Computed values

At the r²SCAN level, Pt7 Sn1 [Fm-3m, #225] shows an elastic shear modulus of 49 GPa and a tensile modulus of 137 GPa.
At the r²SCAN level, Dy1 Ge1 Ti1 [P4/nmm, #129] shows an elastic shear modulus of 60 GPa and a tensile modulus of 148 GPa.
At the r²SCAN+rVV10 level, Cd1 Pt1 Sr1 [Pnma, #62] shows an elastic shear modulus of 27 GPa and a tensile modulus of 72 GPa.
At the r²SCAN+rVV10 level, Ag3 P2 S8 Y1 [C2/c, #15] shows an elastic shear modulus of 12 GPa and a tensile modulus of 33 GPa.
According to r²SCAN, Ag2 Mg3 [R-3m, #166] has an elastic shear modulus of 30 GPa and a tensile modulus of 77 GPa.
According to r²SCAN, Co1 I12 Tb7 [R-3, #148] has an elastic shear modulus of 12 GPa and a tensile modulus of 30 GPa.
According to r²SCAN, wurtzite SiC has an elastic shear modulus of 201 GPa and a tensile modulus of 466 GPa. Measurements on SiC (α (mainly 6H), P63mc) find a shear modulus of 195 GPa (ceramic, hot-pressed, Al-based sintering aid, ultrasonic wave speeds). Measurements on SiC (α, P63mc) find a Young's modulus of 410 GPa (ceramic).
According to r²SCAN, Ba1 O1 [F-43m, #216] has an elastic shear modulus of 9 GPa and a tensile modulus of 25 GPa. Measurements on Ba1 O1 (rock salt, Fm-3m) find a shear modulus of 36.7 GPa (280 K, adiabatic, Hill average of single-crystal constants, ultrasonic pulse).